DFT results

Within DFT-HSE06, FeGe2Mn2Ni (space group Amm2) (remark: doubtful: it includes the strain energy of another functional's geometry) is found to have a ΔE_mix vs. P63/mmc MnFeGe and P63/mmc MnNiGe of 5.434 meV per atom.